DFT results

According to r²SCAN, NiLa2 [C2/m] has a density of 6.59 g/cm³, a formation energy with respect to competing phases of 17 meV atom⁻¹, a cohesive energy (E_coh) of 4.36 eV/atom and a density of states at the Fermi level of 0.91 per eV per atom.

According to r²SCAN, GaNaP [P-3m1] has a density of 2.82 g/cm³, a formation energy with respect to competing phases of 92 meV atom⁻¹, a cohesive energy (E_coh) of 2.84 eV/atom and a density of states at the Fermi level of 0.03 per eV per atom.

At the r²SCAN level, YLa3O6 [Ia-3] shows a density of 5.70 g/cm³, a formation energy with respect to competing phases of 23 meV atom⁻¹ and a cohesive energy (E_coh) of 7.00 eV/atom.

According to r2SCAN+U, Fe2GeO5 [P-1] has a density of 4.95 g/cm³ and a formation energy with respect to competing phases of 28 meV atom⁻¹.

According to r²SCAN, OsTi10Sb5 [I422] has a density of 7.30 g/cm³, a formation energy with respect to competing phases of 32 meV atom⁻¹, a cohesive energy (E_coh) of 4.78 eV/atom and a density of states at the Fermi level of 0.63 per eV per atom.

At the r²SCAN level, berlinite (AlPO4) [P3121] shows a density of 2.61 g/cm³, a formation energy with respect to competing phases of -80 meV atom⁻¹ and a cohesive energy (E_coh) of 5.92 eV/atom. As measured, it has a density of 2.62 g/cm³ (berlinite (trigonal), from lattice parameters).

According to r²SCAN, Ni2Y5As [I4/mcm] has a density of 5.74 g/cm³, a formation energy with respect to competing phases of 59 meV atom⁻¹, a cohesive energy (E_coh) of 4.69 eV/atom and a density of states at the Fermi level of 0.78 per eV per atom.

At the r²SCAN level, ScIn3S6 [R3] shows a density of 4.38 g/cm³, a formation energy with respect to competing phases of 38 meV atom⁻¹ and a cohesive energy (E_coh) of 3.98 eV/atom.

At the r²SCAN level, chalcopyrite CuGaTe2 [I-42d] shows a density of 5.90 g/cm³, a formation energy with respect to competing phases of -36 meV atom⁻¹ and a cohesive energy (E_coh) of 3.16 eV/atom. Experiment gives CuGaTe2 (I-42d) a density of 5.99 g/cm³ (chalcopyrite) and a cohesive energy of 3.239 eV per atom (heat of atomization).

At the r2SCAN+rVV10 level, Y2PdSn [P21/m] shows a density of 6.70 g/cm³, a formation energy with respect to competing phases of 23 meV atom⁻¹, a cohesive energy (E_coh) of 5.06 eV/atom and a density of states at the Fermi level of 0.23 per eV per atom.

According to r2SCAN+rVV10, V3Te4Se2 [C2/m] has a density of 6.20 g/cm³, a formation energy with respect to competing phases of 95 meV atom⁻¹, a cohesive energy (E_coh) of 3.95 eV/atom and a density of states at the Fermi level of 0.35 per eV per atom.

At the r²SCAN level, BiGd3O3 [C2/m] shows a density of 8.81 g/cm³, a formation energy with respect to competing phases of 8 meV atom⁻¹ and a cohesive energy (E_coh) of 6.23 eV/atom.

According to r2SCAN+rVV10, SmTlS2 [R-3m] has a density of 6.48 g/cm³ and a formation energy with respect to competing phases of -17 meV atom⁻¹.

At the r²SCAN level, Mg5Te4Se [I4/mmm] shows a density of 4.68 g/cm³, a formation energy with respect to competing phases of 82 meV atom⁻¹ and a cohesive energy (E_coh) of 3.08 eV/atom.

According to r²SCAN, Ga4Ag8Sr [I4/mmm] has a density of 8.61 g/cm³, a formation energy with respect to competing phases of 49 meV atom⁻¹, a cohesive energy (E_coh) of 2.91 eV/atom and a density of states at the Fermi level of 0.26 per eV per atom.

According to r²SCAN, Pd6Li2B [P4/mmm] has a density of 8.63 g/cm³, a formation energy with respect to competing phases of 61 meV atom⁻¹, a cohesive energy (E_coh) of 4.09 eV/atom and a density of states at the Fermi level of 0.58 per eV per atom.

According to r2SCAN+U, LiMn2(PO4)2·2H2O [P1] has a density of 3.01 g/cm³ and a formation energy with respect to competing phases of 19 meV atom⁻¹.

At the r2SCAN+U level, V5Li9Si2O16 [P-1] shows a density of 3.84 g/cm³ and a formation energy with respect to competing phases of 46 meV atom⁻¹.

According to r2SCAN+rVV10, Al2AsP [I-42d] has a density of 3.08 g/cm³, a formation energy with respect to competing phases of 3 meV atom⁻¹ and a cohesive energy (E_coh) of 4.19 eV/atom.

At the r2SCAN+rVV10 level, AlMgLiF6 [P321] shows a density of 3.23 g/cm³, a formation energy with respect to competing phases of -15 meV atom⁻¹ and a cohesive energy (E_coh) of 5.15 eV/atom.

According to r²SCAN, Mn3CoP4 [Pm] has a density of 5.96 g/cm³, a formation energy with respect to competing phases of 26 meV atom⁻¹, a cohesive energy (E_coh) of 4.04 eV/atom and a density of states at the Fermi level of 0.23 per eV per atom.

At the r²SCAN level, Sc6Bi5Te [C2/m] shows a density of 7.43 g/cm³, a formation energy with respect to competing phases of 9 meV atom⁻¹, a cohesive energy (E_coh) of 4.08 eV/atom and a density of states at the Fermi level of 0.26 per eV per atom.

At the r²SCAN level, Ca2BaCl6 [P-31m] shows a density of 2.50 g/cm³, a formation energy with respect to competing phases of 27 meV atom⁻¹ and a cohesive energy (E_coh) of 4.34 eV/atom.

At the r²SCAN level, Mg6SeS5 [C2/m] shows a density of 2.95 g/cm³, a formation energy with respect to competing phases of 9 meV atom⁻¹ and a cohesive energy (E_coh) of 3.93 eV/atom.